First-principles data

At the DFT (r2SCAN) level, Fe2MoAl (space group Fm-3m, #225) shows a mass density of 7.51 g/cm3, a formation energy with respect to competing phases of 91 meV per atom, a cohesive energy Ec of 4.75 eV atom⁻¹ and a density of states at the Fermi energy of 0.54 per eV per atom.

According to DFT-PBE, LuIr3Be2 (space group P6/mmm, #191) has a magnetization M of 0.00 Bohr magnetons per atom.

According to r²SCAN+rVV10, Pb3PO2F7 (space group Amm2) has a magnetization M of 0.00 Bohr magnetons per atom.

According to optB86b-vdW, (H3O)Br·H2O (space group P1, #1) has a magnetization M of 0.00 Bohr magnetons per atom.

According to DFT (r2SCAN), IrIn3 (space group Pnma, #62) has a formation energy from the elements of -0.27 eV atom⁻¹.

According to DFT (r2SCAN), CsKTl2F6 (space group Fm-3m) has a compression modulus of 51 GPa.

At the DFT (r2SCAN) level, YCuTeSe (space group Pnma, #62) shows a magnetization M of 0.00 Bohr magnetons per atom.

At the DFT (r2SCAN) level, LiMnH2 (space group P4/mmm, #123) shows a mass density of 3.43 g/cm3, a formation energy with respect to competing phases of 132 meV per atom, a cohesive energy Ec of 2.50 eV atom⁻¹ and a density of states at the Fermi energy of 0.26 per eV per atom.